DFT results

Formula	Symmetry	Method	Remark	E_mix (ref. CuInS2 and CuInTe2, both I-42d) [meV per atom]
InCuTeS	Cc	SCAN0	doubtful: it includes the strain energy of another functional's geometry	29.82